First-principles data

[PBEsol] tetragonal SrScAs (I4/mmm, no. 139): elastic stiffness constant C33 = 92.52 GPa, elastic stiffness constant C44 = 28.78 GPa, Voigt-Reuss-Hill Poisson ratio ν_VRH = 0.246, longitudinal wave speed c_L in a polycrystal = 4.551 km/s, aggregate shear-wave velocity V_S = 2.640 km/s, Debye temperature from elastic constants = 297.0 K
[HSE06] monoclinic Zr₃W₃N₄ (C2, no. 5), (100) slab, 7.8 Å film: theoretical band-gap energy = 0.0 eV